First-principles data

- RhCa2Ge2 [C2/m]: DFT-r2SCAN volume per atom 21 Å3/atom
- RhY2SrO6 [P2_1/c]: r2SCAN shifted to the HSE06 gap refractive index n (λ → ∞) 2.19, ε_inf 4.80, n(589 nm) 2.11, long-wavelength Δn 0.185, optical anisotropy Δn (589 nm) 0.520, photon energy at which the direct absorption coefficient reaches 1 μm⁻¹ 1.89 eV
- Mn10NiN8 [C2/m]: DFT-r2SCAN nickel 3d occupation number per atom 8.6, Ni 3d-band center vs. EF (occupied states) -2.50 eV, manganese 3d occupation number per atom 5.3, Mn 3d-band center vs. EF (occupied states) -3.71 eV, nitrogen 2p occupation number per atom 4.4, N 2p-band center vs. EF (occupied states) -5.50 eV
- GaPd4Sc [C2/m]: DFT-r2SCAN C46 -0.8 GPa
- Ba3S5H4 [P-3m1]: DFT-r2SCAN r²SCAN bandgap excluding SOC 3.20 eV
- Ti3Sn2O10 [Cmm2]: DFT-r2SCAN density of states effective mass for electrons 1.2 mₑ, Nc at room temperature 3.3e+19 cm^-3, energy difference between the first and second conduction bands 0.19 eV, hole mass 2.0 mₑ, DOS effective mass m*_DOS (holes) 1.8 mₑ, effective density of states at the valence band edge at room temperature 6.3e+19 cm^-3
- Rb2KYF6 [P21/c]: DFT-r2SCAN mean Bader basin volume V_Bader of Rb 27.1 Å³, mean Bader basin volume V_Bader of K 19.2 Å³, mean Bader basin volume V_Bader of Y 12.3 Å³, mean Bader basin volume V_Bader of F 18.5 Å³
- Nd2La2O4Se3 [Amm2]: DFT-r2SCAN electron effective mass 0.26 mₑ